RhInGe [P-62m]
functional: r2SCAN
absorption of a small sphere in water (400 to 700 nm): 17 μm²/μm³
absorption of a small sphere in water (700 to 1350 nm): 4.5 μm²/μm³

C10H18MnN4O10 [C2/m]
functional: r²SCAN+U+rVV10
mean Bader charge (N): -0.74 e
mean Bader charge (H): 0.47 e
mean Bader charge (Mn): 1.58 e
mean Bader charge (C): 0.57 e
mean Bader charge (O): -1.28 e

strontium thiocyanate [C2/c]
functional: r2SCAN
electron mass (along b): 1.1 m_e
electron mass (at 17° from a): 3.5 m_e
electron mass (at 17° from the normal to the ab plane): 6.1 m_e

elemental gallium [C2/m]
functional: r2SCAN
interband ε2 (0.5 eV): 70
interband ε2 (0.75 eV): 46
interband ε2 (1 eV): 40
interband ε2 (1.25 eV): 47
interband ε2 (1.5 eV): 39
interband ε2 (2 eV): 36

Hf3Ti [P63/mmc]
functional: r2SCAN
quadrupole coupling size (Ti): 11.0 MHz
highest NQR line (Ti): 2.36 MHz

Hf3PdCu2Al3 [P-62m]
functional: r2SCAN
energy of formation: -0.58 eV per atom

CH3OSCl [P21/c]
functional: r²SCAN+rVV10
field gradient Vzz (C): 2.48 ×10²¹ V/m²
field gradient's asymmetry (C): 0.04
field gradient Vzz (O): 12.5 ×10²¹ V/m²
field gradient's asymmetry (O): 0.96
quadrupole coupling size (O): 7.75 MHz
highest NQR line (O): 2.07 MHz

BaSr7Fe8O24 [Pm-3m]
functional: r²SCAN+U
net moment: 0.80 μB per atom

Mn2CrTiTe6 [R3]
functional: r²SCAN+rVV10
mean Bader basin volume (Mn): 12.9 Å³
mean Bader basin volume (Cr): 12.6 Å³
mean Bader basin volume (Ti): 11.4 Å³
mean Bader basin volume (Te): 35.0 Å³

BiAl(PO4)2 [C2/m]
functional: r²SCAN with spin–orbit coupling
r2SCAN gap with the coupling: 3.43 eV

Pd2Au3In2 [C2/m]
functional: r2SCAN
plasma frequency: 7.06 eV
rms Fermi velocity: 11.0 ×10⁵ m/s
resistivity times mean free path: 11.1 ×10⁻¹⁶ Ω m²
lowest plasma frequency: 6.15 eV
highest plasma frequency: 8.10 eV
resistivity times mean free path along best axis: 8.58 ×10⁻¹⁶ Ω m²

Ca9Y3Co4O24 [P1]
functional: r²SCAN+U
elastic constant (C11): 199 GPa
elastic constant (C12): 79.2 GPa
elastic constant (C13): 75.8 GPa
elastic constant (C22): 195 GPa
elastic constant (C23): 82.0 GPa
elastic constant (C33): 183 GPa